Relaxed structures from a DFT study of an O vacancy near the interface of SiO2 on the polar faces of 4H-SiC

They can include metastable forms and reference structures, such as a clean host or a free molecule. Learned potentials proposed many of the starting structures, and made any amorphous part.

A reaction's end (C91H9O62Si120, charge +1), relaxed in r2SCAN:
282
Lattice="11.0972 0 0 -0.4268 11.089 0 -0.8096 0.6209 25.9901" pbc="T T T"
C 4.055 4.634 0.498
C 4.927 1.634 0.642
C 3.166 7.625 0.619
C 7.955 1.04 0.729
C 0.967 5.301 0.719
C 6.154 6.862 0.691
C 8.272 9.027 0.692
C 2.313 10.56 0.748
C 10.845 0.114 0.751
C 1.882 2.382 0.751
C 10.009 3.051 0.773
C 7.029 3.89 0.768
C 9.178 6.067 0.808
C 0.179 8.289 0.793
C 5.299 9.816 0.775
Si 3.621 2.898 1.229
Si 2.749 5.853 1.164
Si 6.592 2.175 1.341
Si 5.735 5.129 1.287
Si 7.849 7.321 1.345
Si 4.874 8.085 1.326
Si 1.891 8.819 1.335
Si 7.029 10.321 1.265
Si 1.455 0.662 1.371
Si 0.602 3.579 1.375
Si 8.733 4.317 1.383
Si -0.229 6.586 1.427
Si 9.98 9.5 1.368
Si 4.029 11.042 1.355
Si 9.628 1.365 1.487
C 2.748 5.844 3.119
C 6.592 2.152 3.229
C 3.618 2.899 3.157
C 5.726 5.112 3.188
C 7.873 7.32 3.227
C 4.876 8.072 3.21
C 1.903 8.806 3.224
C 7.032 10.312 3.185
C 4.032 11.036 3.235
C 1.466 0.669 3.252
C 9.6 1.389 3.322
C 0.617 3.61 3.254
C 8.734 4.356 3.256
C -0.223 6.573 3.281
C 9.998 9.522 3.25
Si 3.183 1.179 3.85
Si 5.308 3.388 3.836
Si 2.339 4.127 3.814
Si 7.436 5.595 3.847
Si 4.447 6.342 3.817
Si 1.495 7.073 3.844
Si 6.59 8.572 3.83
Si 6.169 0.43 3.854
Si 0.209 1.896 3.913
Si 8.297 2.633 3.883
Si 10.444 4.845 3.885
Si 9.58 7.806 3.881
Si 3.605 9.307 3.858
Si 0.617 10.027 3.873
Si 8.725 10.752 3.891
C 6.17 0.419 5.75
C 5.313 3.383 5.739
C 2.343 4.128 5.729
C 7.442 5.598 5.741
C 4.454 6.345 5.724
C 1.494 7.076 5.743
C 6.59 8.567 5.732
C 3.184 1.175 5.755
C 0.202 1.899 5.79
C 8.297 2.634 5.766
C 10.443 4.852 5.766
C 9.585 7.81 5.766
C 3.608 9.306 5.756
C 0.622 10.032 5.77
C 8.724 10.757 5.774
Si 1.482 0.671 6.399
Si 9.58 1.397 6.381
Si 6.586 2.14 6.372
Si 3.613 2.895 6.381
Si 0.641 3.631 6.376
Si 8.729 4.364 6.368
Si 5.73 5.114 6.356
Si 2.763 5.847 6.377
Si -0.216 6.581 6.367
Si 7.865 7.33 6.358
Si 4.885 8.069 6.366
Si 1.908 8.801 6.385
Si 10.011 9.534 6.394
Si 7.016 10.28 6.39
Si 4.037 11.028 6.385
C 8.734 4.363 8.249
C 5.729 5.117 8.243
C -0.21 6.587 8.247
C 7.865 7.337 8.238
C 1.483 0.674 8.294
C 9.58 1.396 8.258
C 6.584 2.132 8.26
C 3.616 2.89 8.285
C 0.647 3.633 8.259
C 2.762 5.847 8.28
C 4.889 8.069 8.267
C 1.91 8.803 8.281
C 10.014 9.54 8.283
C 7.016 10.284 8.287
C 4.037 11.026 8.287
Si 10.042 3.112 8.848
Si 6.995 3.865 8.835
Si 9.165 6.12 8.826
Si 7.877 0.923 8.911
Si 4.885 1.657 8.936
Si 1.913 2.406 8.923
Si 4.036 4.614 8.915
Si 1.055 5.352 8.908
Si 6.167 6.836 8.887
Si 3.191 7.571 8.915
Si 0.201 8.306 8.901
Si 8.3 9.051 8.901
Si 5.311 9.789 8.92
Si 2.336 10.529 8.918
Si -0.66 11.271 8.907
C 10.054 3.102 10.714
C 6.989 3.858 10.691
C 9.166 6.127 10.68
C 7.882 0.929 10.827
C 1.912 2.415 10.836
C 4.042 4.615 10.829
C 1.055 5.349 10.823
C 6.17 6.836 10.791
C 3.196 7.574 10.827
C 0.199 8.302 10.797
C 8.301 9.051 10.803
C 5.313 9.79 10.834
C 2.335 10.532 10.817
C -0.661 11.28 10.806
C 4.884 1.657 10.874
Si 8.737 4.363 11.105
Si 1.478 0.682 11.417
Si 9.592 1.431 11.448
Si 6.611 2.174 11.442
Si 5.774 5.1 11.393
Si -0.253 6.568 11.4
Si 7.885 7.306 11.392
Si 1.902 8.805 11.425
Si 10.019 9.548 11.4
Si 7.026 10.285 11.438
Si 3.605 2.908 11.501
Si 0.607 3.628 11.455
Si 2.767 5.85 11.456
Si 4.904 8.065 11.465
Si 4.031 11.006 11.488
C 8.745 4.351 12.833
C 1.484 0.684 13.283
C 5.819 5.088 13.283
C -0.28 6.541 13.31
C 7.904 7.279 13.297
C 1.885 8.804 13.306
C 10.023 9.563 13.277
C 7.028 10.285 13.336
C 9.589 1.457 13.437
C 6.627 2.19 13.381
C 0.569 3.632 13.416
C 2.786 5.864 13.368
C 4.921 8.059 13.418
C 4.037 10.992 13.442
C 3.589 2.927 13.477
Si 7.64 5.447 13.807
Si 6.198 0.447 13.949
Si 8.365 2.887 13.876
Si 10.203 4.801 13.858
Si 4.553 6.303 13.931
Si 1.425 7.079 13.905
Si 9.601 7.82 13.859
Si 0.623 10.049 13.896
Si 8.739 10.781 13.933
Si 3.167 1.158 13.98
Si 0.228 1.883 13.993
Si 5.354 3.421 13.968
Si 2.25 4.201 14.044
Si 6.663 8.531 13.969
Si 3.562 9.218 14.043
C 8.725 4.411 15.159
H 1.267 7.155 15.354
O 9.536 7.95 15.497
O 0.67 10.217 15.549
O 6.21 0.536 15.607
O 2.957 1.037 15.622
O 5.533 3.62 15.615
O 4.776 6.159 15.57
O 6.978 8.582 15.612
O 8.733 10.526 15.572
O 0.414 1.669 15.673
O 1.992 4.477 15.666
O 3.339 8.952 15.672
Si 8.483 9.013 16.134
Si 1.522 0.551 16.232
H 8.71 4.465 16.244
Si 5.172 4.91 16.53
H 10.285 1.72 16.885
Si 2.387 5.123 17.102
O 2.428 6.74 17.12
Si 3.061 8.236 17.115
Si 6.109 0.68 17.166
O 3.869 4.555 17.426
H 7.319 1.743 17.479
O 9.768 1.428 17.665
O 4.896 1.548 17.726
O 6.255 5.264 17.678
O 8.725 8.971 17.712
O 4.526 8.157 17.797
O 1.191 11.514 17.84
O 6.02 10.402 17.912
O 2.085 9.114 18.066
O 1.478 4.559 18.32
Si 8.597 2.148 18.426
O 8.653 3.742 18.509
O 8.914 6.463 18.666
Si 5.54 9.019 18.681
Si 8.38 7.979 18.934
Si 1.45 10.321 18.941
O 6.767 8.056 19.067
Si 4.525 2.231 19.179
O 2.964 2.582 19.291
Si 5.844 5.047 19.271
O 5.471 3.483 19.458
Si 8.662 5.085 19.483
Si 1.846 3.69 19.649
O 0.03 10.011 19.635
O 8.138 1.37 19.735
H 4.793 5.941 19.742
O 4.808 9.511 20.013
O 7.2 5.23 20.143
O 4.97 1.11 20.235
O 0.479 2.97 20.159
O 2.471 10.666 20.174
O 9.05 8.545 20.274
O 9.781 4.843 20.603
Si 4.019 10.741 20.686
Si 10.082 9.661 20.819
O 2.399 4.625 20.874
Si 8.635 1.122 21.284
Si -0.544 3.582 21.28
O 9.223 10.955 21.292
O 9.467 2.459 21.668
O 1.031 6.678 21.746
O -0.226 9.016 22.069
O 7.302 0.91 22.173
Si 1.628 5.23 22.179
O 4.475 10.677 22.231
O 0.38 4.192 22.474
Si 0.192 7.625 22.762
Si 5.592 11.514 23.079
O 9.956 6.791 23.195
O 2.509 5.485 23.505
O 5.212 1.576 23.829
O 1.149 7.904 24.037
O 8.829 4.458 24.085
O 4.108 3.701 24.216
O 9.749 2.03 24.289
O 5.062 5.995 24.296
O 3.935 8.193 24.26
O 6.673 8.244 24.268
O 2.371 10.115 24.32
O 8.698 10.381 24.317
O 6.153 10.644 24.295
O -0.008 11.245 24.32
O 2.616 1.584 24.357
Si 9.58 5.876 24.471
Si 3.669 5.174 24.607
Si 4.065 2.209 24.754
Si 5.315 7.514 24.815
Si 2.44 8.564 24.764
Si 7.313 9.666 24.832
Si 1.49 11.321 24.898
Si 9.625 11.63 24.88
Si 8.792 3.121 25.038
O 7.442 2.137 25.317
O -0.1 5.668 25.277
O 8.537 6.762 25.347
H 0.992 3.015 25.646
H 6.252 4.499 25.663
H -0.649 8.864 25.687
H 4.455 10.446 25.673

A reaction's end (C91H9O62Si120, charge +1), relaxed in r2SCAN:
282
Lattice="11.0972 0 0 -0.4268 11.089 0 -0.8096 0.6209 25.9901" pbc="T T T"
C 4.049 4.629 0.492
C 4.926 1.63 0.641
C 3.162 7.623 0.613
C 10.841 0.115 0.742
C 7.952 1.036 0.729
C 1.879 2.38 0.748
C 0.962 5.298 0.715
C 6.149 6.858 0.684
C 8.268 9.025 0.685
C 2.309 10.559 0.743
C 10.006 3.048 0.767
C 7.025 3.887 0.763
C 9.175 6.065 0.804
C 0.177 8.288 0.788
C 5.296 9.813 0.771
Si 3.618 2.894 1.227
Si 2.745 5.85 1.159
Si 6.59 2.173 1.341
Si 5.73 5.126 1.281
Si 7.845 7.318 1.34
Si 4.87 8.082 1.321
Si 1.889 8.817 1.331
Si 7.026 10.318 1.262
Si 1.451 0.66 1.366
Si 0.598 3.576 1.372
Si 8.73 4.315 1.378
Si -0.232 6.584 1.423
Si 9.977 9.5 1.361
Si 4.026 11.039 1.353
Si 9.625 1.364 1.484
C 2.747 5.843 3.115
C 1.465 0.668 3.248
C 6.592 2.151 3.228
C 3.617 2.898 3.155
C 5.725 5.111 3.184
C 7.872 7.319 3.223
C 4.875 8.071 3.207
C 1.902 8.806 3.221
C 9.997 9.523 3.245
C 7.031 10.311 3.183
C 4.031 11.035 3.233
C 9.599 1.388 3.32
C 0.615 3.609 3.252
C 8.733 4.356 3.252
C -0.224 6.572 3.278
Si 3.182 1.178 3.848
Si 5.308 3.387 3.834
Si 2.338 4.126 3.812
Si 7.436 5.594 3.844
Si 4.446 6.341 3.814
Si 1.495 7.073 3.841
Si 6.589 8.571 3.828
Si 6.168 0.429 3.853
Si 0.208 1.896 3.911
Si 8.296 2.633 3.882
Si 10.443 4.845 3.882
Si 9.579 7.806 3.877
Si 3.604 9.306 3.856
Si 0.617 10.027 3.87
Si 8.724 10.752 3.889
C 6.172 0.42 5.749
C 5.315 3.384 5.739
C 2.345 4.128 5.728
C 7.444 5.599 5.74
C 4.456 6.346 5.723
C 1.496 7.077 5.741
C 6.592 8.568 5.731
C 3.186 1.175 5.755
C 0.203 1.899 5.789
C 8.299 2.635 5.766
C 10.445 4.853 5.764
C 9.586 7.811 5.763
C 3.61 9.307 5.755
C 0.623 10.033 5.768
C 8.726 10.758 5.773
Si 1.485 0.671 6.399
Si 9.582 1.398 6.382
Si 6.588 2.142 6.373
Si 3.615 2.896 6.381
Si 0.643 3.632 6.375
Si 8.73 4.365 6.368
Si 5.732 5.115 6.356
Si 2.765 5.848 6.375
Si -0.214 6.582 6.365
Si 7.867 7.331 6.357
Si 4.887 8.071 6.366
Si 1.91 8.803 6.384
Si 10.013 9.535 6.393
Si 7.017 10.281 6.39
Si 4.04 11.03 6.385
C 5.733 5.119 8.245
C -0.206 6.59 8.245
C 7.869 7.34 8.239
C 1.488 0.677 8.295
C 9.584 1.398 8.259
C 6.588 2.135 8.262
C 3.621 2.893 8.286
C 0.651 3.635 8.258
C 8.737 4.365 8.25
C 2.766 5.849 8.279
C 4.894 8.073 8.268
C 1.914 8.807 8.281
C 10.017 9.543 8.283
C 7.02 10.287 8.288
C 4.043 11.029 8.289
Si 10.046 3.115 8.85
Si 7 3.867 8.839
Si 9.17 6.123 8.827
Si 7.881 0.925 8.915
Si 4.89 1.66 8.94
Si 1.918 2.409 8.924
Si 4.041 4.617 8.916
Si 1.06 5.355 8.907
Si 6.171 6.839 8.888
Si 3.196 7.574 8.914
Si 0.205 8.309 8.899
Si 8.303 9.054 8.904
Si 5.316 9.793 8.924
Si 2.342 10.533 8.921
Si -0.655 11.274 8.909
C 10.06 3.105 10.716
C 6.996 3.86 10.696
C 9.172 6.131 10.682
C 7.888 0.932 10.833
C 1.92 2.42 10.838
C 4.049 4.62 10.832
C 1.062 5.353 10.822
C 6.176 6.84 10.792
C 3.203 7.579 10.825
C 0.205 8.306 10.795
C 8.306 9.057 10.807
C 5.32 9.796 10.84
C 2.346 10.538 10.821
C -0.654 11.284 10.807
C 4.892 1.663 10.881
Si 8.744 4.366 11.108
Si 1.487 0.688 11.419
Si 5.781 5.104 11.396
Si -0.245 6.572 11.4
Si 7.892 7.31 11.394
Si 1.907 8.811 11.421
Si 10.026 9.552 11.401
Si 7.032 10.291 11.45
Si 9.599 1.434 11.452
Si 6.618 2.175 11.454
Si 3.612 2.914 11.508
Si 0.614 3.633 11.455
Si 2.774 5.856 11.455
Si 4.911 8.069 11.466
Si 4.043 11.016 11.501
C 8.754 4.356 12.837
C 1.495 0.692 13.285
C 5.829 5.094 13.287
C -0.267 6.546 13.31
C 7.913 7.284 13.3
C 1.892 8.812 13.298
C 10.033 9.566 13.278
C 9.598 1.46 13.441
C 6.638 2.193 13.399
C 0.577 3.638 13.414
C 2.795 5.873 13.366
C 4.93 8.065 13.42
C 7.038 10.291 13.352
C 3.598 2.938 13.49
C 4.054 11.006 13.464
Si 7.65 5.452 13.812
Si 8.377 2.892 13.883
Si 10.214 4.807 13.86
Si 4.561 6.309 13.931
Si 1.437 7.088 13.905
Si 9.613 7.822 13.857
Si 0.632 10.057 13.895
Si 8.752 10.782 13.942
Si 6.219 0.454 14.003
Si 3.174 1.168 13.996
Si 0.236 1.889 13.994
Si 5.367 3.428 13.975
Si 2.254 4.214 14.046
Si 6.671 8.536 13.974
Si 3.568 9.232 14.028
C 8.74 4.418 15.164
H 1.285 7.166 15.356
O 9.552 7.939 15.496
O 0.673 10.226 15.547
O 2.95 1.055 15.635
O 5.569 3.628 15.625
O 4.785 6.16 15.571
O 6.987 8.58 15.62
O 3.312 8.969 15.644
O 8.756 10.512 15.581
O 6.285 0.528 15.671
O 0.41 1.679 15.668
O 1.976 4.52 15.661
Si 8.499 8.999 16.132
Si 1.511 0.565 16.233
H 8.73 4.469 16.25
Si 5.173 4.912 16.536
H 10.179 1.738 16.879
Si 2.396 5.145 17.099
O 2.51 6.763 17.14
Si 3.08 8.281 17.092
Si 6.397 1.052 17.174
O 3.861 4.528 17.403
O 9.684 1.46 17.668
O 4.987 1.616 17.723
O 6.212 5.296 17.712
O 4.594 8.322 17.7
O 8.717 8.929 17.716
O 1.17 11.51 17.84
O 2.108 9.123 18.071
O 6.24 10.553 18.105
Si 8.324 2.053 18.253
O 1.48 4.6 18.317
O 8.434 3.651 18.524
O 8.851 6.379 18.602
Si 5.566 9.037 18.715
H 6.824 10.91 18.832
Si 8.392 7.902 18.917
Si 1.435 10.32 18.933
O 6.777 8.073 19.104
Si 4.516 2.259 19.155
O 2.941 2.567 19.219
Si 5.793 5.086 19.306
Si 8.575 5.004 19.441
O 5.39 3.539 19.534
O 8.055 1.19 19.644
Si 1.835 3.674 19.614
O 0.019 9.974 19.613
H 4.749 6.009 19.745
O 4.801 9.551 20.004
O 0.475 2.936 20.098
O 4.932 1.129 20.221
O 7.153 5.273 20.168
O 2.439 10.665 20.182
O 9.1 8.431 20.251
O 9.734 4.776 20.524
Si 3.98 10.77 20.687
Si 10.081 9.596 20.796
O 2.388 4.573 20.866
Si 8.598 1.045 21.2
Si -0.578 3.524 21.197
O 9.165 10.859 21.245
O 9.437 2.381 21.554
O 1.02 6.63 21.737
O 7.28 0.866 22.128
O -0.213 8.986 22.053
Si 1.592 5.168 22.161
O 4.441 10.683 22.225
O 0.325 4.139 22.412
Si 0.198 7.593 22.752
Si 5.582 11.502 23.064
O 9.954 6.778 23.19
O 2.464 5.408 23.501
O 5.218 1.567 23.824
O 1.163 7.877 24.021
O 8.812 4.456 24.083
O 4.135 3.696 24.224
O 9.731 2.029 24.266
O 5.026 6.002 24.276
O 3.935 8.213 24.254
O 6.669 8.233 24.263
O 2.348 10.11 24.309
O 8.694 10.377 24.31
O 6.147 10.629 24.275
O -0.014 11.257 24.31
O 2.622 1.582 24.352
Si 9.571 5.869 24.468
Si 3.649 5.158 24.596
Si 4.073 2.202 24.752
Si 5.304 7.512 24.807
Si 2.435 8.561 24.756
Si 7.31 9.658 24.824
Si 1.484 11.324 24.892
Si 9.616 11.633 24.867
Si 8.783 3.117 25.032
O 7.437 2.129 25.317
O -0.108 5.66 25.273
O 8.535 6.763 25.344
H 0.99 3.014 25.642
H 6.245 4.494 25.658
H -0.651 8.862 25.682
H 4.453 10.445 25.669

A reaction's end (C91H9O62Si120, charge +1), relaxed in HSE06:
282
Lattice="11.0972 0 0 -0.4268 11.089 0 -0.8096 0.6209 25.9901" pbc="T T T"
C 4.053 4.635 0.51
C 3.163 7.627 0.634
C 7.958 1.048 0.742
C 4.93 1.635 0.658
C 0.964 5.302 0.73
C 6.15 6.864 0.709
C 8.268 9.034 0.708
C 10.845 0.118 0.773
C 1.883 2.383 0.771
C 10.01 3.054 0.797
C 7.028 3.893 0.786
C 9.179 6.07 0.814
C 0.178 8.292 0.812
C 5.301 9.819 0.79
C 2.313 10.563 0.768
Si 3.623 2.899 1.244
Si 2.746 5.854 1.179
Si 5.731 5.131 1.301
Si 4.871 8.088 1.34
Si 7.029 10.329 1.282
Si 1.455 0.665 1.391
Si 6.593 2.178 1.361
Si 0.603 3.581 1.396
Si 8.732 4.322 1.4
Si -0.23 6.587 1.444
Si 7.849 7.323 1.356
Si 1.89 8.821 1.353
Si 9.977 9.503 1.385
Si 4.03 11.045 1.371
Si 9.628 1.368 1.509
C 2.748 5.845 3.129
C 6.592 2.154 3.244
C 3.619 2.901 3.169
C 5.725 5.114 3.2
C 7.873 7.322 3.237
C 4.875 8.075 3.222
C 1.903 8.808 3.238
C 7.032 10.315 3.198
C 4.033 11.039 3.248
C 1.466 0.67 3.268
C 9.6 1.391 3.341
C 0.617 3.611 3.271
C 8.733 4.359 3.27
C -0.224 6.574 3.296
C 9.997 9.525 3.264
Si 5.308 3.39 3.847
Si 2.34 4.128 3.825
Si 4.446 6.344 3.826
Si 6.589 8.574 3.838
Si 6.169 0.431 3.865
Si 3.183 1.181 3.861
Si 0.209 1.898 3.926
Si 8.296 2.636 3.895
Si 10.443 4.847 3.896
Si 7.435 5.597 3.856
Si 1.496 7.075 3.854
Si 9.579 7.807 3.891
Si 3.605 9.31 3.869
Si 0.617 10.028 3.884
Si 8.724 10.753 3.903
C 5.313 3.384 5.746
C 2.344 4.129 5.735
C 7.442 5.599 5.747
C 4.454 6.347 5.729
C 1.495 7.077 5.749
C 6.59 8.569 5.737
C 6.17 0.42 5.757
C 3.185 1.176 5.762
C 0.202 1.9 5.799
C 8.297 2.635 5.774
C 10.444 4.853 5.773
C 9.585 7.811 5.772
C 3.608 9.308 5.762
C 0.622 10.033 5.778
C 8.724 10.757 5.782
Si 1.483 0.671 6.404
Si 9.58 1.398 6.385
Si 6.586 2.141 6.376
Si 3.614 2.896 6.386
Si 0.642 3.632 6.379
Si 8.728 4.365 6.371
Si 5.729 5.115 6.358
Si 2.764 5.848 6.381
Si -0.215 6.582 6.369
Si 7.864 7.332 6.36
Si 4.885 8.071 6.369
Si 1.909 8.802 6.389
Si 10.011 9.535 6.398
Si 7.015 10.281 6.395
Si 4.037 11.03 6.39
C 5.728 5.118 8.242
C -0.208 6.588 8.246
C 7.864 7.339 8.237
C 1.484 0.675 8.295
C 9.58 1.395 8.258
C 6.583 2.132 8.26
C 3.616 2.891 8.286
C 0.648 3.633 8.258
C 8.734 4.363 8.25
C 2.762 5.847 8.28
C 4.889 8.07 8.266
C 1.911 8.804 8.282
C 10.014 9.54 8.284
C 7.016 10.285 8.288
C 4.037 11.027 8.289
Si 10.044 3.111 8.843
Si 6.994 3.865 8.83
Si 9.166 6.122 8.819
Si 7.877 0.923 8.91
Si 4.885 1.657 8.936
Si 1.913 2.407 8.922
Si 4.037 4.614 8.913
Si 1.056 5.352 8.906
Si 6.167 6.837 8.884
Si 3.192 7.571 8.912
Si 0.202 8.307 8.898
Si 8.3 9.052 8.899
Si 5.311 9.79 8.919
Si 2.337 10.529 8.917
Si -0.66 11.271 8.905
C 10.057 3.099 10.706
C 6.988 3.857 10.682
C 9.167 6.129 10.669
C 7.883 0.929 10.822
C 1.913 2.415 10.831
C 4.043 4.615 10.823
C 1.056 5.348 10.817
C 6.17 6.837 10.784
C 3.197 7.573 10.82
C 0.2 8.302 10.79
C 8.3 9.051 10.796
C 5.313 9.79 10.829
C 2.336 10.532 10.812
C -0.661 11.28 10.8
C 4.884 1.656 10.87
Si 8.738 4.362 11.082
Si 1.478 0.683 11.406
Si 9.592 1.431 11.442
Si 6.611 2.174 11.435
Si 0.608 3.627 11.447
Si 5.775 5.099 11.382
Si 2.768 5.849 11.446
Si -0.252 6.567 11.389
Si 7.887 7.305 11.38
Si 1.903 8.805 11.415
Si 10.02 9.547 11.388
Si 7.026 10.286 11.429
Si 3.606 2.908 11.495
Si 4.904 8.065 11.457
Si 4.032 11.007 11.484
C 8.746 4.349 12.808
C 1.483 0.684 13.271
C 5.823 5.088 13.268
C -0.279 6.537 13.294
C 7.906 7.275 13.28
C 1.886 8.803 13.294
C 10.024 9.561 13.262
C 7.028 10.285 13.325
C 9.588 1.456 13.424
C 6.63 2.191 13.37
C 0.568 3.631 13.405
C 2.788 5.864 13.353
C 4.922 8.059 13.405
C 4.038 10.992 13.435
C 3.589 2.928 13.466
Si 10.202 4.799 13.834
Si 7.644 5.444 13.783
Si 9.602 7.816 13.838
Si 6.2 0.449 13.94
Si 8.366 2.889 13.852
Si 4.556 6.301 13.914
Si 1.426 7.076 13.888
Si 6.666 8.528 13.95
Si 0.623 10.049 13.879
Si 8.739 10.776 13.918
Si 3.164 1.158 13.968
Si 0.226 1.881 13.981
Si 5.356 3.423 13.953
Si 2.249 4.202 14.03
Si 3.562 9.216 14.032
C 8.727 4.41 15.124
H 1.268 7.147 15.336
O 9.539 7.941 15.473
O 0.67 10.217 15.528
O 6.218 0.546 15.598
O 2.949 1.037 15.606
O 5.532 3.625 15.596
O 1.99 4.483 15.65
O 4.781 6.157 15.55
O 6.984 8.573 15.587
O 8.736 10.513 15.553
O 0.409 1.662 15.659
O 3.337 8.949 15.659
Si 8.487 9 16.109
Si 1.518 0.546 16.213
H 8.716 4.464 16.209
Si 5.171 4.911 16.51
H 10.283 1.725 16.873
Si 2.388 5.13 17.082
O 2.43 6.745 17.095
Si 3.056 8.24 17.102
Si 6.109 0.683 17.155
O 3.868 4.563 17.404
H 7.319 1.739 17.48
O 9.762 1.44 17.648
O 4.901 1.55 17.718
O 6.248 5.26 17.664
O 8.723 8.946 17.685
O 4.513 8.177 17.799
O 1.187 11.499 17.82
O 6.014 10.406 17.899
O 2.068 9.104 18.051
O 1.486 4.576 18.307
Si 8.599 2.148 18.423
O 8.64 3.741 18.497
O 8.906 6.454 18.67
Si 5.539 9.029 18.676
Si 8.376 7.973 18.917
Si 1.448 10.314 18.927
O 6.765 8.064 19.053
Si 4.516 2.235 19.164
O 2.958 2.591 19.271
Si 5.832 5.046 19.253
O 5.456 3.486 19.445
Si 8.648 5.076 19.479
Si 1.848 3.704 19.634
O 0.038 10.014 19.641
O 8.155 1.375 19.735
H 4.785 5.944 19.723
O 4.826 9.526 20.014
O 0.48 2.987 20.137
O 7.184 5.223 20.13
O 2.48 10.656 20.15
O 4.953 1.12 20.224
O 9.053 8.546 20.248
O 9.756 4.819 20.604
Si 4.02 10.748 20.677
Si 10.082 9.65 20.812
O 2.401 4.629 20.863
Si 8.645 1.113 21.282
Si -0.539 3.574 21.27
O 9.213 10.934 21.289
O 9.499 2.432 21.67
O 1.035 6.668 21.758
O -0.237 8.992 22.06
O 7.306 0.916 22.166
Si 1.635 5.22 22.176
O 4.476 10.697 22.22
O 0.388 4.182 22.458
Si 0.195 7.615 22.771
Si 5.596 11.522 23.073
O 9.968 6.78 23.219
O 2.515 5.46 23.504
O 5.217 1.575 23.839
O 1.157 7.907 24.038
O 8.83 4.458 24.118
O 4.124 3.701 24.24
O 9.739 2.03 24.315
O 5.054 6.003 24.312
O 3.932 8.2 24.281
O 6.669 8.248 24.297
O 2.361 10.118 24.341
O 8.701 10.384 24.347
O 6.16 10.645 24.283
O -0.009 11.261 24.344
O 2.626 1.584 24.378
Si 9.582 5.874 24.497
Si 3.67 5.17 24.618
Si 4.074 2.208 24.769
Si 5.308 7.519 24.835
Si 2.436 8.568 24.779
Si 7.31 9.673 24.848
Si 1.49 11.328 24.919
Si 9.624 11.634 24.905
Si 8.79 3.121 25.068
O -0.104 5.673 25.308
O 7.443 2.141 25.355
O 8.543 6.76 25.371
H 0.992 3.013 25.667
H 6.249 4.5 25.682
H -0.651 8.869 25.708
H 4.46 10.45 25.688
